amorphous SiO2 with 4.1 OH per nm², reaction O-H* + SiMe2(tBu)(NMe2) → O-SiMe2(tBu)* + HNMe2 (SiMe2(tBu)(NMe2) = (tert-butyl)(dimethylamino)dimethylsilane), 1.45 nm² cell, gas at 10 Pa by transition-state theory on optB88-vdW//r2SCAN+rVV10 (remark: r2SCAN+rVV10 missed its lab check on sticking probabilities; a lower path may exist; one patch of a glass that a learned potential made; the slab has a lower form) => log10 of the net turnover frequency in s⁻¹ at 150 °C, neglecting competing reactions 1.7, log10 of the net turnover frequency in s⁻¹ at 250 °C, neglecting competing reactions 0.8, log10 of the net turnover frequency in s⁻¹ at 350 °C, neglecting competing reactions 0.1, log10 of the net turnover frequency in s⁻¹ at 450 °C, neglecting competing reactions -0.4